Computed values

Pb2ZrTiO6 in P4mm | r²SCAN | longitudinal sound velocity along the fastest direction 5.68 km s⁻¹ | minimum sound velocity over all directions 2.05 km s⁻¹